{"formula": "IrSi64", "sg": "R-3m", "case": "(10-11)-oriented surface", "xc": "r²SCAN", "surface energy γ [J/m²]": 1.36}
{"formula": "PaPt3", "sg": "P6_3/mmc", "case": "(10-10)-oriented surface", "xc": "r²SCAN", "surface energy γ [J/m²]": 1.60}